crystal, symmetry, system, theory, largest spin moment on one atom [μB]
RbAmO2F2, R-3m, -, HSE06, 3.515
Hf2CrN3, #139, "(001) surface, 13.1 Å film", HSEsol, 3.044
Ga15SeN16, R3m, -, PBEsol, 0.332
Cs5CuO2Te, #123, "neutral V_Cu center, 36-atom cell", r²SCAN, 0.131
NbMo3Se4Te4, #156, "Cr_Mo center (next to 6 Se), 1 in 9", r²SCAN+rVV10, 2.354
SrNiTeO6, #149, "(11-20) surface, 5.0 Å film", HISS, 0.886
Ca2LaFe3O9, #164, -, HSE06, 3.862
Fe2CoNi, R3m, "(11-20) surface, 6.2 Å film", HISS, 3.356